Simulation summary

compound & symmetry & case & method & remark & result \\
\hline
α-Al2O3 & - & P-for-Al substitution, in its lowest form at each charge & HSE06 hybrid DFT & not checked against measurements & acceptor ionization energy (0/−) 6.14 eV; linear pressure coefficient of ε(0/-1) − E_VBM 19 meV/GPa; rate of change with pressure of EC − ET for the (0/-1) level 33 meV/GPa \\
amorphous phase of HfO2 & - & reaction Hf-O + CH3OH → Hf-OCH3 + H-O of one molecule with one Hf-O bond, at one 1.92 Å bond picked for a low transition state, with the attacked Hf bonded to 7 O, and the leaving O to 2 Hf at an angle of 113° to the bond & r2SCAN+rVV10 & this method missed its lab check on reaction energies; a learned potential made the glass; other bonds change too; the search is unsure in glasses with a metal; the molecule falls apart with no barrier; the attacked bond doesn't fully break & reaction Gibbs energy at 25 °C and 1 bar partial pressure of each gas 0.33 eV; reaction Gibbs energy at 400 °C and 1 bar partial pressure of each gas 1.10 eV; reaction Gibbs energy at 900 °C and 1 bar partial pressure of each gas 2.08 eV \\
gas-phase dissociative ionization e⁻ + ZnMe(SiH3) → Zn(SiH3) + CH3⁺ + 2 e⁻ & - & - & ωB97M-V//ωB97X-D3(BJ) & not checked against measurements & reaction threshold energy from thermochemistry at 0 K 12.78 eV \\
bare Si(001)-(2×1) surface with rebonded SB steps & - & reaction SiH4(g) → SiH3* + H* (dissociative adsorption) at two neighbouring rebonded atoms at a step's foot (bare Si and bare Si), 4.73 nm² cell & r2SCAN+rVV10 & a structure isn't fully relaxed; the steps were kept buckled, though a level form with spins is lower in some methods & zero-point vibrational energy (ZPVE) correction to the reaction energy of the product relative to the separated reactants 0.07 eV \\
gaseous Se(OMe)⁺ & - & triplet, cation of: methoxoselenium & ωB97X-D3(BJ) & - & zero-point energy 1.133 eV; harmonic wavenumber of the lowest-frequency vibration 90 cm^-1; highest vibrational frequency in the harmonic approximation 3235 cm^-1 \\
50 cat.% Zr-doped tetragonal HfO2 (P42/nmc), dopants filling adjacent cation planes in turn normal to the polar-phase c axis & - & stress-free, Hf16Zr16O64 cell & HSE06 hybrid DFT & the same calculation in r2SCAN+rVV10 missed its lab check; functionals disagree widely & direction-averaged clamped-strain static permittivity 63.2; smallest eigenvalue of the static εr tensor at zero strain change 17.7; second-largest principal static permittivity at constant strain 84.9; largest eigenvalue of the static dielectric tensor at fixed strain 86.9 \\
aqueous-phase reaction between HF and SiF2(NH2)2 forming NH3 and SiF3(NH2) & - & undissociated molecules at 1 mol/L in pure water, no explicit solvent & ωB97M-V/SMD//B3LYP-D4 & checked against only a few measurements; the continuum hydrates HF too weakly & ΔrG(25 °C) -63.4 kJ mol⁻¹; electronic reaction energy ΔE -60.9 kJ mol⁻¹ \\
gaseous ethylenediamine & - & N atom (bonded to 2 H and C; N-C 1.46 Å), isolated molecule & RPBE ΔSCF on r2SCAN+rVV10 geometries & - & N 1s BE (vs. E_vac, one-point calibration to experiment) 404.47 eV; nitrogen 1s core-electron binding energy shift (ΔCEBE) from N bonded to 3 H in gaseous NH3 -1.05 eV \\
[Co(C2H3N3)(H2O)5]²⁺(aq) + C2H3N3(aq) ⇌ [Co(C2H3N3)2(H2O)4]²⁺(aq) + H2O & - & ligand, in any protonation state: 1,2,4-triazole & PBE0-D3(BJ)/SMD//B3LYP-D4 with 12 explicit outer waters & the same calculation in ωB97M-V/SMD missed its lab check; the method's mean absolute error on like measurements is 2.2 log units & log10 of the complex formation constant at 25 °C 3.7 \\
amorphous indium gallium zinc oxide with an atomic ratio of In:Ga:Zn = 1:3:6 & - & Zn atom (bonded to 4 O at 1.95 to 2.07 Å), defect-free, quenched sample 3 & HSE06 on r2SCAN geometries & such values missed their lab check; a learned potential made the glass & ⁶⁷Zn quadrupole coupling C_Q (eQV_zz/h) 28.1 MHz \\
amorphous Al2O3 on β-Ga2O3(-201) & - & O atom (bonded to 3 Ga at 1.82 to 1.90 Å; 1.1 Å into the β-Ga2O3 from the interface) in a stack & HSE06 ΔSCF & atoms' shifts narrowly missed their lab check; one small model of the interface; the glass has partly ordered & O 1s binding energy shift with respect to the average peak position within the β-Ga2O3 0.26 eV \\
reaction TiCpCl2* → TiCl2* + (Cp)* on Al-terminated γ-TiAl(110) & - & - & r2SCAN+rVV10//rev-vdW-DF2 & the same calculation in rev-vdW-DF2 missed its lab check; the energy of spin polarization is rev-vdW-DF2's; the slab's lower magnetic state isn't used & activation energy (Ea) relative to the adsorbed reactant state 1.50 eV \\
HfI4 adsorbed on bare Mo(110) & - & coverage 0.89 per nm², intact & vdW-DF2 & partly dissociated, with a bond stretched by over 18% & shortest bond from adsorbate Hf to surface Mo 2.81 Å \\
single Mo adatom on the Co(0001) surface alloy with 25 at.% Ag in the outermost layer & - & - & RPBE & functionals disagree on its spin; the added element's arrangement is assumed & shortest interatomic distance to Co at the top of the lowest hopping barrier 2.23 Å; hTS of the easiest hop (zero at the clean surface's outermost atom) 1.26 Å; Bader charge in the transition state (TS) of the easiest hop 0.41 e; magnitude of the Hirshfeld atomic spin population N↑ − N↓ of the adatom at the easiest hop's saddle point 3.19 μB \\
Rh_6 cluster adsorbed on Cu(100) & - & lowest form found, unreacted with the surface & r2SCAN+rVV10 & this method missed its lab check; the program warned about an electronic state & detachment energy of one atom to an isolated adatom 1.45 eV \\
orthorhombic RhSi & Pnma & native Rh interstitial, in an open site, not as a dumbbell, lowest such form found & PBEsol + dilute-defect thermodynamics with r2SCAN vibrations & not checked against measurements & log₁₀ of the thermal-equilibrium defect concentration per lattice site at 400 °C at exact stoichiometry -20.3; log₁₀ of the thermal-equilibrium defect concentration per lattice site at 400 °C for an 0.2 at.% Rh excess -11.3; log₁₀ of the thermal-equilibrium defect concentration per lattice site at 400 °C for an 0.2 at.% Si excess -29.3 \\